orthorhombic NaSrAu4 (space group Imm2) | isotropic Eliashberg theory in PBEsol | superconducting temperature by isotropic Eliashberg theory: 0.0 K
orthorhombic Na2PtH3 (space group Immm) | isotropic Eliashberg theory in PBEsol | superconducting temperature by isotropic Eliashberg theory: 0.0 K
antifluorite diberyllium boride (space group Fm-3m) | isotropic Eliashberg theory in PBEsol | superconducting temperature by isotropic Eliashberg theory: 6.3 K
ScMo3B4 (space group Pmm2) | isotropic Eliashberg theory in r2SCAN | superconducting temperature by isotropic Eliashberg theory: 0.0 K
orthorhombic Li4Sr3Sb4 (space group Immm) | isotropic Eliashberg theory in PBEsol | superconducting temperature by isotropic Eliashberg theory: 0.0 K
hexagonal Li3MgB4 (space group P-6m2) | isotropic Eliashberg theory in r2SCAN | superconducting temperature by isotropic Eliashberg theory: 5.3 K
cubic Li2MgTl (space group F-43m) | isotropic Eliashberg theory in r2SCAN | superconducting temperature by isotropic Eliashberg theory: 0.1 K
ZrTiTc2 (space group Fm-3m) | isotropic Eliashberg theory in r2SCAN | superconducting temperature by isotropic Eliashberg theory: 0.9 K
orthorhombic Nb3Be2B2 (space group Immm) | isotropic Eliashberg theory in PBEsol | superconducting temperature by isotropic Eliashberg theory: 0.0 K
Mg2PdB2 (space group P-6m2) | isotropic Eliashberg theory in r2SCAN | superconducting temperature by isotropic Eliashberg theory: 2.0 K
cubic Sr2RhH6 (space group Fm-3m) | isotropic Eliashberg theory in r2SCAN | superconducting temperature by isotropic Eliashberg theory: 0.0 K
hexagonal HfBeB (space group P-6m2) | isotropic Eliashberg theory in PBEsol | superconducting temperature by isotropic Eliashberg theory: 0.2 K
trigonal Sc3BN (space group P3m1) | isotropic Eliashberg theory in PBEsol | superconducting temperature by isotropic Eliashberg theory: 2.6 K
orthorhombic yttrium tritelluride (space group Cmcm) | isotropic Eliashberg theory in PBEsol | superconducting temperature by isotropic Eliashberg theory: 0.1 K
Ca4In2N (space group Cmmm) | isotropic Eliashberg theory in PBEsol | superconducting temperature by isotropic Eliashberg theory: 0.0 K
o-MAX ScMo2AlC2 | isotropic Eliashberg theory in PBEsol | superconducting temperature by isotropic Eliashberg theory: 0.5 K
SrCoSn3 (space group I4mm) | isotropic Eliashberg theory in PBEsol | superconducting temperature by isotropic Eliashberg theory: 0.0 K
ScBeSi (space group P63/mmc) | isotropic Eliashberg theory in PBEsol | superconducting temperature by isotropic Eliashberg theory: 0.2 K
cubic PtPb2 (space group Pa-3) | isotropic Eliashberg theory in PBEsol | superconducting temperature by isotropic Eliashberg theory: 2.9 K
tetragonal Ba2AgO2Cl2 (space group I4/mmm) | isotropic Eliashberg theory in r2SCAN | superconducting temperature by isotropic Eliashberg theory: 0.0 K
tetragonal La2YbTh (space group P4/mmm) | isotropic Eliashberg theory in PBEsol | superconducting temperature by isotropic Eliashberg theory: 3.6 K
hexagonal BaAlSi (space group P-6m2) | isotropic Eliashberg theory in PBEsol | superconducting temperature by isotropic Eliashberg theory: 3.6 K
hexagonal YMgPd2As2 (space group P63/mmc) | isotropic Eliashberg theory in PBEsol | superconducting temperature by isotropic Eliashberg theory: 2.5 K
ZrNb6 (space group I4/mmm) | isotropic Eliashberg theory in PBEsol | superconducting temperature by isotropic Eliashberg theory: 18.4 K; vs expt.: ZrNb6 (phase not stated): superconducting temperature 10.8 K
tetragonal Na2Ag (space group I4/mcm) | isotropic Eliashberg theory in PBEsol | superconducting temperature by isotropic Eliashberg theory: 0.0 K
CuAl2-type CuIn2 | isotropic Eliashberg theory in PBEsol | superconducting temperature by isotropic Eliashberg theory: 0.5 K
tetragonal KRh2As2 (space group I4/mmm) | isotropic Eliashberg theory in PBEsol | superconducting temperature by isotropic Eliashberg theory: 0.0 K
tetragonal CaPdN (space group P42/mmc) | isotropic Eliashberg theory in PBEsol | superconducting temperature by isotropic Eliashberg theory: 0.0 K
tetragonal ThSnSe (space group P4/nmm) | isotropic Eliashberg theory in PBEsol | superconducting temperature by isotropic Eliashberg theory: 0.0 K
Nb2MoAl (space group P42/mmc) | isotropic Eliashberg theory in PBEsol | superconducting temperature by isotropic Eliashberg theory: 18.9 K
Ti2AuC MAX phase | isotropic Eliashberg theory in PBEsol | superconducting temperature by isotropic Eliashberg theory: 1.7 K
PtCu2Be3 (space group R3m) | isotropic Eliashberg theory in PBEsol | superconducting temperature by isotropic Eliashberg theory: 0.8 K